At the GGA-PBEsol level, CdHgTe2 (Pmc21) (+3.6% uniaxial strain along [100]) shows an atomic volume of 34.8 Å³/atom.
According to r²SCAN, LuOs2Si2 (I4/mmm) (+3% biaxial strain in the (100) plane, other dimensions held) has a theoretical bandgap of 0.00 eV.
At the PET-OMat-S (machine-learned potential) level, Cr2MnFe (P4/mmm) shows an atomic volume of 11.3 Å³/atom.
At the Stillinger-Weber (force field) level, ordered Cd0.5Hg0.5S (P-4m2) shows an atomic volume of 25.0 Å³/atom.
According to RPBE, TiTaO4 (P-4m2) (at 16 GPa) has a magnetization M of 0.15 Bohr magnetons per atom.
When H2 (solid, P63/mmc) is measured, the optical gap is 10.9 eV (electronic excitation threshold at zero pressure). According to GW (G0W0 from LDA), H (Cmmm) has a theoretical direct gap E_g,dir of 14.71 eV.
At the r²SCAN level, ReMoO6 (P6/mmm) shows a DOS near E_F (about ±0.4 eV) of 0.230 states/eV per atom.
According to rVV10, AlB2N3 (R32) has an electron effective mass m* of 0.82 m0.